Calculated properties

At the transition-state theory on r2SCAN+rVV10 level, the reaction Hf-O + NH3 → Hf-NH2 + H-O of one molecule with one Hf-O bond in non-crystalline Hf2Si2O5N2 (one typical scissile bond (2.33 Å), attack at Hf bearing 5 O and 2 N, leaving-group O attached to 1 Si and 2 Hf at 87° and 108° to the scissile bond) (remark: not checked against measurements; a learned potential made the glass; other bonds change too; may be several orders of magnitude too high; the search is unsure in glasses with a metal; the attacked bond doesn't fully break; no tunnelling or back reaction) shows a log₁₀ of the pseudo-first-order rate constant per bond in s⁻¹, in equilibrium with gas at 1 bar and 25 °C of -22.2. At the LAK with a full core hole on r2SCAN geometries level, an O atom (neighbours Ga at 1.88 Å (which has 4 O), In at 2.08 Å (5 O), Zn at 2.16 Å (4 O), In at 2.28 Å (6 O); 2.06 Å from the defect) at an O vacancy (charge +2; the missing O was bonded to 1 In, 1 Ga and 1 Zn; nearest metals Zn at 1.8 Å, Ga at 2.0 Å, In at 2.6 Å, In at 3.3 Å and In at 3.4 Å) in amorphous In-Ga-Zn oxide (In:Ga:Zn = 3:1:2) (remark: such values missed their lab check; a learned potential made the glass; the structure isn't a minimum in HSE06) shows an O K-edge onset energy relative to that of the same atom in the defect-free cell of -0.20 eV and an O K-edge XANES centroid shift (same atom, with defect minus without) of -0.42 eV. According to LDA, Pca2₁ ZrO2 with 6.25% La on cation sites, compensated by vacancies on 1.56% of O sites (-1% biaxial strain relative to the polar phase's (001) plane, lowest-energy orientation for this phase, one Zr30La2O63 SQS cell) (remark: not checked against measurements) has a shortest cell edge in the pseudocubic setting of 4.991 Å, a middle pseudocubic lattice parameter of 5.114 Å and a longest edge of the pseudocubic cell of 5.187 Å. At the r2SCAN+rVV10 level, polar orthorhombic (Pca21) ZrO2 with La on 6.25% of the cation sites and Ta on 6.25% of the cation sites (clamped to the polar phase's (001) plane at +2% biaxial strain, in its own lowest orientation, one quasi-random Zr28La2Ta2O64 cell) shows a volume per cation of 35.32 Å³ and a mean biaxial stress (tension positive) of 5.6 GPa.